DFT results

* MgAg6Al2 [C2/c]: r2SCAN meta-GGA mean Bader basin volume (Mg) 6.1 Å³, mean Bader basin volume (Ag) 20.6 Å³, mean Bader basin volume (Al) 11.2 Å³
* K2H7P3O9 [P-1]: r2SCAN meta-GGA nearest neighbours (H–O) 1.00 Å, nearest neighbours (H–P) 1.40 Å, nearest neighbours (P–O) 1.49 Å, nearest neighbours (K–O) 2.71 Å
* C16H36Ag2N4O5 [C2]: r2SCAN+rVV10 volume 9 Å³/atom
* NaFeF3 [Pnma]: r2SCAN+U nearest neighbours (Fe–F) 2.00 Å, nearest neighbours (Na–F) 2.25 Å
* Sc2ZrSn [P4/mmm]: r2SCAN meta-GGA nearest neighbours (Sc–Sn) 3.18 Å, nearest neighbours (Sc–Zr) 3.18 Å
* α-AgSbS2 [C2/c]: r2SCAN meta-GGA electron density of states mass 1.2 m_e, effective density of conduction states at 300 K 3.4e+19 per cm³, distance to the next conduction band 0.16 eV, hole mass 1.4 m_e, hole density of states mass 2.8 m_e, effective density of valence states at 300 K 1.2e+20 per cm³
* MgAg4Zn2Ga2 [C2/m]: r2SCAN meta-GGA absorption of a small sphere in water (400 to 700 nm) 9.1 μm²/μm³, absorption of a small sphere in water (700 to 1350 nm) 2.5 μm²/μm³
* Sn4SbP2 [R-3m]: r2SCAN+rVV10 elastic constant (C11) 103 GPa, elastic constant (C12) 38.1 GPa, elastic constant (C13) 34.7 GPa, elastic constant (C33) 86.3 GPa, elastic constant (C44) 41.0 GPa, elastic constant (C14) 9.3 GPa